{"compound": "ordered Ge0.25Si0.75", "space_group": "P2/m, #10", "system": "neutral Si vacancy (VSi) (next to 4 Si), 32-atom cell", "method": "DFT-PBEsol", "remark": "doubtful", "total spin moment m_s of the cell [μB]": 0.482, "largest local spin magnetic moment μ_spin [μB]": 0.079}